SiH2Cl2 adsorbed on Si(111), with one CH3 on each top Si atom, coverage 0.87 per nm², intact
functional: r²SCAN+rVV10
remark: not checked against measurements
adsorption energy, defined as E(adsorbate/surface) − E(surface) − E(free adsorbate): -0.27 eV

Hf(NEt2)4 adsorbed on α-cristobalite SiO2(101) with 4.9 single silanols per nm², 0.61 intact molecules per nm²
functional: r²SCAN+rVV10
remark: this method missed its lab check; at best metastable, as a reacted form is lower in r2SCAN+rVV10
adsorption energy, defined as E(adsorbate/surface) − E(surface) − E(free adsorbate): -1.19 eV

SiCl4 adsorbed on hydroxylated monoclinic HfO2(-111), with 2.3 terminal OH, 2.3 bridging OH and 2.3 H2O per nm², coverage 0.76 per nm², intact
functional: RPBE-D3//r²SCAN+rVV10
remark: not checked against measurements; at best metastable, as a reacted form is lower in r2SCAN+rVV10; a bond of the surface opens
adsorption energy, defined as E(adsorbate/surface) − E(surface) − E(free adsorbate): -0.71 eV

surface-bound SiClI3 on silicon-terminated Mo5Si3(110)
functional: rev-vdW-DF2
remark: this method missed its lab check; some starts fell apart, so it may be short-lived
energy of adsorption (negative = exothermic): -2.52 eV
formation energy w.r.t. HCl(g) + SiH4(g) + HI(g) + H2(g): -5.27 eV